Ag2Cr3TaS8 in R-3m, neutral S vacancy (next to 1 Ag and 3 Cr), 28-atom cell, from the pure elements / PET-OMat-S (machine-learned potential) / defect formation energy: 2.0 eV
tetragonal IrTa4 in I4/m, Ir-site Co (Co_Ir), 1 of 5 replaced / DFT-r2SCAN / unit cell dimension a: 7.174 Å / unit-cell edge length c: 3.311 Å / mean dopant–neighbour distance over the 8 closest atoms: 2.769 Å / per-atom volume change ΔV/V0: -0.703 %
Pt5InBi in P4/mmm, neutral Pt vacancy (10-fold site), 28-atom cell / DFT-r2SCAN / density of states N(E) averaged over approximately EF ± 0.4 eV: 0.371 states/eV per atom
MgRhIn2 in Cmcm / DFT-PBEsol / Debye temperature from elastic constants: 191.5 K
SrCuMnGe2 in I-4m2 / DFT-PBEsol / E_form: -0.3 eV/atom
trigonal In3Cu8Ag in P3m1, neutral Cu-site vacancy (V_Cu) (site 2 of 4), 36-atom supercell / DFT-HSE06 / density of states N(E) averaged over approximately EF ± 0.4 eV: 0.253 states/eV per atom
monoclinic GaCu2Y2(010) surface in C2/c, slab thickness = 5.4 Å / r²SCAN+SOC / density of states N(E) averaged over approximately EF ± 0.2 eV: 0.889 states/eV per atom
K3H2Cl in P-3m1 / SevenNet-0 (machine-learned potential) / arithmetic mean of the Voigt and Reuss shear moduli: 9.33 GPa / Hill-averaged Young's modulus: 23.35 GPa / single-crystal elastic constant C11: 28.25 GPa / single-crystal elastic constant C12: 10.22 GPa / single-crystal elastic constant C13: 10.05 GPa / single-crystal elastic constant C33: 23.80 GPa
Cu3AlTe4 in P-43m / DFT-HSE06 / density of states N(E) averaged over approximately EF ± 0.4 eV: 0.439 states/eV per atom
cubic SnBi12O20 in I23, O-site Se (Se_O) (3-fold site), 1 of 20 replaced / DFT-r2SCAN / unit cell dimension a: 10.41 Å / mean dopant–neighbour distance over the 3 closest atoms: 2.840 Å / per-atom volume change ΔV/V0: 4.202 %
monoclinic Bi2PtNiO8 in P2/m, Bi-site Sn (Sn_Bi), 1 of 4 replaced / DFT-HSE06 (remark: doubtful: it includes the strain energy of another functional's geometry) / substitution energy E_sub: -1.5 eV
copper aluminate spinel, Cu-site Sc (Sc_Cu), 1 of 4 replaced / DFT-r2SCAN / density of states N(E) averaged over approximately EF ± 0.4 eV: 0.232 states/eV per atom / degree of spin polarisation around EF: -96.30 % / total spin magnetic moment of the cell: 2 μ_B / highest spin magnetic moment among all atomic sites: 0.533 μ_B
V5Cr6MoGe4 in C2 / DFT-r2SCAN / density of states N(E) averaged over approximately EF ± 0.4 eV: 0.556 states/eV per atom / energy of mixing ΔE_mix (reference states: Cr3Mo3Ge2 and V3Cr3Ge2, both in space group R32): -1.985 meV atom⁻¹
ZnGa4As4S in R3m, (11-20) surface, 6.0 Å film / MACE-MPA-0 (machine-learned potential) / specific surface energy: 0.5 J/m2
monoclinic Cd2CaCs2O4 in C2/m, O-site As (As_O) (6-fold site), 1 of 12 replaced / DFT-HSE06 / unit cell dimension a: 14.85 Å / unit-cell parameter b: 3.876 Å / unit-cell edge length c: 9.858 Å / ⟨dNN⟩ at the dopant site: 2.520 Å / per-atom volume change ΔV/V0: 10.74 %
trigonal Fe2RuBa3O9 in P-3m1, neutral Fe-site vacancy (V_Fe), 30-atom supercell / DFT-PBEsol (remark: doubtful) / density of states N(E) averaged over approximately EF ± 0.4 eV: 0.286 states/eV per atom / degree of spin polarisation around EF: -50.63 % / total spin magnetic moment of the cell: 6 μ_B / highest spin magnetic moment among all atomic sites: 3.294 μ_B